Task: estimate the HSE06-D3(BJ)//r2SCAN+rVV10 result for the reaction Si-H* + MoOCl4 → Si-(MoOCl4·H)* on α-cristobalite SiO2(101) with 4.9 Si-H per nm² (1.63 nm² cell) (remark: not checked against measurements).
Answer: reaction energy from the separated reactants to the adsorbed products -0.84 eV

Task: estimate the ωB97M-V//ωB97X-D3(BJ) result for the gas-phase insertion SiH(CH3)3 + SiH2 → CH3SiH2SiH(CH3)CH3.
Answer: ΔH_r(T = 298 K) -207.5 kJ mol⁻¹, reaction Gibbs free energy (T = 100 °C, p = 1 bar) -156.1 kJ mol⁻¹, reaction Gibbs free energy (T = 200 °C, p = 1 bar) -141.7 kJ mol⁻¹, reaction Gibbs free energy (T = 300 °C, p = 1 bar) -127.3 kJ mol⁻¹ and reaction Gibbs free energy (T = 400 °C, p = 1 bar) -112.9 kJ mol⁻¹

Task: estimate the ωB97M-V/SMD//B3LYP-D4 with no outer waters result for aqueous-phase [CrO2(O2)(OH)]− (roughly trigonal bipyramidal, singlet, ligand bound by 2 O; ligand, in any protonation state: peroxide).
Answer: lowest Wiberg bond order from Cr to the ligand's O 0.61, highest Wiberg bond order from Cr to the ligand's O 0.70, Wiberg index of the chromium–oxo bond 1.69 and Wiberg bond order of the Cr–hydroxide bond 0.68

Task: estimate the B3LYP-D4/C-PCM result for the second transition state in the aqueous cleavage of the B-N bond of B(NH2)(OH)-NHB(NH2)2 (a cluster model of boron nitride) by F⁻ (3 further explicit waters, etchant at 1 mol/L, associative path; at this point: H transfer).
Answer: d(B–N) for the bond to the leaving group 1.575 Å and imaginary frequency magnitude 1086 cm⁻¹

Task: estimate the r2SCAN+rVV10 result for wurtzite BeO with Mg on 41.7% of the cation sites (stress-free, one quasi-random Be28Mg20O48 cell) (remark: not checked against measurements).
Answer: unit-cell parameter a 2.967 Å and unit-cell parameter c 4.580 Å

Task: estimate the r2SCAN-D4//ωB97X-D3(BJ) result for gas-phase formation of a rearranged OCH2CF3⁺ ion via e⁻ + InCl2(OCH2CF3) → InCl2 + OCH2CF3⁺ + 2e⁻ (remark: not checked against measurements).
Answer: reaction threshold energy from thermochemistry at 0 K 10.86 eV

Task: estimate the r2SCAN+rVV10//rev-vdW-DF2 result for AlHCl(a) → AlH(a) + Cl(a) on Al3Sc(111)-Al/Sc (remark: the same calculation in rev-vdW-DF2 missed its lab check).
Answer: E_a from the adsorbed reactant 0.30 eV

Task: estimate the TASK result for an O vacancy–N complex near the amorphous Al2O3/bixbyite In2O3(001) interface (in bixbyite In2O3, 4.7 Å from interface 1) (remark: one site in one model; a metastable level in HSE06; the same calculation in HSE06 missed its lab check).
Answer: ε(+2/+1) above E_V of bixbyite In2O3 0.84 eV and ε(+1/0) above E_V of bixbyite In2O3 0.48 eV

Q: What does optB88-vdW//r2SCAN+rVV10 give for methoxo(methyl)bis(methylcyclopentadienyl)hafnium adsorbed on clean (111) facet of Cu (1.48 nm² periodic slab model) (remark: not checked against measurements)?
A: The molecular adsorption energy (negative if bound) is -1.08 eV.

Task: estimate the DD-PBE0 result for interstitial F in amorphous In-Ga-Zn oxide (In:Ga:Zn = 3:1:2) (mean over sites, Fermi level at the conduction band minimum, against ½F2) (remark: a learned potential made the glass; not checked against measurements).
Answer: E_f (q = -1) -3.34 eV

Q: What does rev-vdW-DF2 with HSE06 band edges give for the La(Hf) defect in HfZrO4 (HZO) (P-1) (chemically ordered alloy, elemental reservoirs (Δμ_i = 0 for all species)) (remark: not checked against measurements)?
A: The ΔH_f (E_F = E_VBM + E_g/2) is 2.15 eV and the ground-state defect charge for E_F − E_V = E_g/2 is -1 e.

Task: estimate the RPBE result for rhodium cluster (n = 5) on a bare TaC(100) substrate (minimum-energy configuration found, non-reacted with the surface) (remark: the same calculation in r2SCAN+rVV10 missed its lab check; a larger cell may hold a lower, longer shape).
Answer: island binding energy per atom with respect to well-separated adatoms (> 0 if bound) 0.36 eV, energy to remove one atom from the cluster as an isolated adatom 0.46 eV, formation energy per atom relative to the bulk metal 0.39 eV, average energy per atom needed to remove all atoms of the cluster from the surface to vacuum as free atoms 4.59 eV and E_frag (3 + 2 atoms, fragments adsorbed) 0.39 eV

Q: What does r2SCAN meta-GGA give for a nearest-neighbor Zr(Hf)–V(O) pair in baddeleyite-type hafnium oxide (oxygen site having 4 hafnium neighbours, mean distance 2.20 Å, excess of spin-up over spin-down worth 0 μB at charge 0 and 1 μB at charge -1) (remark: such values missed their lab check)?
A: The E(q = 0, R_eq of q = -1) − E(q = 0, R_eq of q = 0) is 0.75 eV, the Huang–Rhys factor in charge state 0, starting from the geometry of charge state -1 is 18, the 1D effective phonon energy ħΩ, charge 0, 0/-1 CCD is 32 meV and the 1D effective phonon energy ħΩ, charge -1, 0/-1 CCD is 30 meV.

Task: estimate the LAK on r2SCAN geometries result for a Zn atom (bonded to 4 O; to 5 O without the defect; 2.38 Å from the defect) at an O vacancy holding two H (charge +2; as one H on metal and a hydroxyl; the missing O was bonded to 1 In and 3 Zn; nearest metals Zn at 1.8 Å, In at 2.0 Å, Zn at 2.4 Å, Zn at 2.4 Å and In at 3.6 Å) in amorphous phase of In-Ga-Zn-O with 5:1:6 cation stoichiometry (remark: such values missed their lab check; a learned potential made the glass; includes a lasting rearrangement of the glass).
Answer: nuclear quadrupole coupling constant C_Q of ⁶⁷Zn 26.4 MHz

Q: What does harmonic transition-state theory on rev-vdW-DF2 give for the reaction SiH2I2* → SiH2I* + I* on Si-terminated C54-TiSi2(111) (remark: this method missed its lab check on barriers; a pose with a barely broken bond is lower; it probably has a faster way to split)?
A: The log10 of the rate constant of the forward reaction in s⁻¹ at 200 °C is 9.0, the log10 of the rate constant of the forward reaction in s⁻¹ at 300 °C is 9.6 and the log10 of the rate constant of the forward reaction in s⁻¹ at 400 °C is 10.1.

Task: estimate the PBE0-D3(BJ)//ωB97X-D3(BJ) result for the gas-phase dissociative ionization e⁻ + CHFI → CHI + F⁺ + 2 e⁻ (remark: not checked against measurements; a ground state's spin is unsure).
Answer: reaction threshold energy from thermochemistry at 0 K 22.46 eV

Q: What does r2SCAN+rVV10 give for the band of the symmetric N-H stretch of hydrogen-bonded NH2 bonded to Hf and Si (one mode per cell) at the reacting site after the step N-H* + Hf(OMe)4 → N-Hf(OMe)3* + MeOH on β-Si3N4(0001) surface terminated with 6.0 NH2 and 6.0 NH per nm² (slab model with a cell area of 1.5 nm²) (remark: the product may have lower forms)?
A: The mean length of the bonds involved in the stretch is 1.019 Å, the Cartesian interatomic force constant along the bond is 39.1 eV/Å² and the H···O H-bond distance is 2.05 Å.

Task: estimate the r2SCAN on PBEsol geometries result for randomly placed Ti atoms on Si sites in TiSi (Pnma) (3.1 per 100 lattice sites, or 6% of the Si sites) (remark: run without spin, though such a defect may be magnetic).
Answer: electronic density of states at the Fermi energy, N(E_F) 0.49 states/(eV atom)

Task: estimate the PBE0-D3(BJ)//ωB97X-D3(BJ) result for the gas-phase ion-pair formation e⁻ + GeHF2 → GeF2⁺ + H⁻ + e⁻ (remark: not checked against measurements).
Answer: reaction threshold energy from thermochemistry at 0 K 11.87 eV

Task: estimate the r2SCAN+rVV10 result for (cyclopentadienyl)tris(dimethylamido)hafnium adsorbed on a full inhibitor layer of trimethoxy(phenyl)silane (bound by SiPh(OMe)3 → SiC9H13O3* + ½ H2; 1.3 per nm²) on bare W(110) (1.48 nm² cell).
Answer: d(H_ads–W_surf), shortest 3.01 Å, precursor Hf height relative to the top of the undisturbed layer (highest heavy atom) 0.7 Å and Bader net charge of the adsorbate -0.02 e

Q: What does LAK on r2SCAN geometries give for an O atom (neighbours Ga at 1.83 Å (which has 4 O), Ga at 1.89 Å (4 O), Zn at 1.92 Å (4 O); 2.41 Å from the defect) at an O vacancy (charge 0; the missing O was bonded to 3 Ga; nearest metals Ga at 1.5 Å, Ga at 1.7 Å, Ga at 2.6 Å, Ga at 3.4 Å and Zn at 3.4 Å) in amorphous phase of In-Ga-Zn-O with 1:2:1 cation stoichiometry (remark: such values missed their lab check; a learned potential made the glass)?
A: The ¹⁷O NMR quadrupolar coupling parameter C_Q is 4.63 MHz and the asymmetry parameter η of the electric field gradient tensor is 0.54.

Q: What does DFT (PBEsol) give for tetragonal P42/nmc ZrO2 with Ce substituting 6.25% of the cations (+2% biaxial strain relative to the polar phase's (001) plane, lowest-energy orientation for this phase, one Zr30Ce2O64 SQS cell) (remark: not checked against measurements; the tetragonal cell is distorted, and is tetragonal only on average)?
A: The minimum pseudocubic lattice parameter is 5.152 Å, the intermediate pseudocubic lattice constant is 5.179 Å and the longest edge of the pseudocubic cell is 5.379 Å.

Task: estimate the r2SCAN+rVV10 result for an 8-layer MoS2 nanosheet with atomic planes ordered AbA BcB CaC AbA BcB CaC AbA BcB from bottom to top (stacking listed bottom to top, anions in uppercase) (remark: not checked against measurements).
Answer: mean on-site electrostatic potential of layer 5 with respect to that of layer 4 (layers labeled from the bottom) -57.5 mV, 2D electron density gained by layer 5 from layer 4 beneath it 1.80 ×10¹² cm⁻², mean on-site electrostatic potential of layer 6 with respect to that of layer 5 (layers labeled from the bottom) -57.4 mV, 2D electron density gained by layer 6 from layer 5 beneath it 1.80 ×10¹² cm⁻², mean on-site electrostatic potential of layer 7 with respect to that of layer 6 (layers labeled from the bottom) -57.4 mV and 2D electron density gained by layer 7 from layer 6 beneath it 1.79 ×10¹² cm⁻²

Q: What does r2SCAN meta-GGA give for Li5Tl2 (R-3m) (cell and coordinates from the r²SCAN meta-GGA)?
A: The G/A (ballistic) across (0001) is 0.591 ×10¹⁵ S/m², the G/A (ballistic) across (10-10) is 0.593 ×10¹⁵ S/m², the G/A (ballistic) across (11-20) is 0.579 ×10¹⁵ S/m² and the G/A (ballistic) across (10-11) is 0.597 ×10¹⁵ S/m².

Q: What does RPBE//rev-vdW-DF2 give for the reaction HMe-amd* → Me-amd* + H* on Ru/Si-terminated CsCl-type RuSi(110) (HMe-amd: N,N'-dimethylacetamidine, Me-amd: N,N'-dimethylacetamidinate) (remark: not checked against measurements)?
A: The Δ_rE for separately adsorbed species is -0.03 eV.

Task: estimate the rev-vdW-DF2 result for SiI3N(C(CH3)(NCH3))(CH3) adsorbed on Co/Si-terminated CoSi(100) (remark: a lower, chelated state may have been missed; some starts fell apart, so it may be short-lived).
Answer: minimum adsorbate–surface N–Si distance 1.89 Å, minimum adsorbate–surface N–Co distance 2.06 Å, minimum adsorbate–surface C–Co distance 2.06 Å, minimum adsorbate–surface I–Co distance 2.54 Å, longest intra-adsorbate C-N bond length 1.48 Å and d_C–C of the adsorbed species 1.52 Å

Q: What does PBEsol ΔSCF on r2SCAN+rVV10 geometries give for an N atom (bonded to 2 C and Si) of intact adsorbed SiH(NMe2)3 on clean Si(100)-p(2×2) surface with asymmetric dimers (adsorbed at an areal density of 0.85/nm²) (remark: not checked against measurements; at best metastable, as a reacted form is lower)?
A: The N 1s binding energy shift with respect to N bound to 2 C and one Si in gaseous tris(dimethylamino)silane is 1.50 eV.

Task: estimate the scalar-relativistic r2SCAN result for a pair of neutral Ne atoms in vacuum (lowest state found, V(r)/(Z_1Z_2e²/4πε_0r)) (remark: this method missed its lab check on noble gases' repulsion below 80 eV).
Answer: ratio of the interatomic potential to the unscreened nuclear Coulomb repulsion at 1.4 Å 0.00582, ratio of the interatomic potential to the unscreened nuclear Coulomb repulsion at 1.5 Å 0.00391, ratio of the interatomic potential to the unscreened nuclear Coulomb repulsion at 1.6 Å 0.00261, ratio of the interatomic potential to the unscreened nuclear Coulomb repulsion at 1.8 Å 0.00113, ratio of the interatomic potential to the unscreened nuclear Coulomb repulsion at 2 Å 0.000462 and ratio of the interatomic potential to the unscreened nuclear Coulomb repulsion at 2.2 Å 0.000170

Q: What does LAK on r2SCAN geometries give for a Ga atom (bonded to 3 O and 1 H; to 4 O without the defect; 1.72 Å from the defect) at an O vacancy holding two H (charge +2; as one H on metal and a hydroxyl; the missing O was bonded to 1 In and 2 Ga; nearest metals Ga at 1.8 Å, Ga at 1.9 Å, In at 2.4 Å, Ga at 3.4 Å and In at 3.8 Å) in a-InGaO (In:Ga = 1:1) (remark: such values missed their lab check; a learned potential made the glass)?
A: The ⁷¹Ga NMR quadrupolar coupling parameter C_Q is -29.9 MHz.

Q: What does r2SCAN+rVV10 give for Li single atom + V_S(top) in free-standing 1T-PtS2 monolayer (remark: not checked against measurements)?
A: The through-layer migration barrier for an atom landing on the upper face, relative to its landing site is 1.87 eV and the activation energy for passing through the sheet from below, starting from the landing site is 1.94 eV.

Q: What does LC-ωPBE-D3(BJ)/SMD//B3LYP-D4 give for aqueous Si–Si hydrolysis of the silicon model cluster SiH(SiH3)(OH)–SiH3 (pure water, 3 explicit water molecules added, via the associative pathway) (remark: this method missed its lab check)?
A: The Δ‡G at 25 °C (greatest increase from the reactants or any preceding local minimum) is 114.8 kJ mol⁻¹ and the log₁₀(k_TST/s⁻¹) per bond (pure H₂O, 25 °C) is -7.3.

Q: What does optB88-vdW//rev-vdW-DF2 give for the H-elimination step cyclo[C(CHCH)CH(O)CHCHCHCH]* → cyclo[C(CHC)CH(O)CHCHCHCH]* + H* on an Ru(10-11) slab (remark: not checked against measurements)?
A: The Δ_rE for separately adsorbed species is -0.35 eV.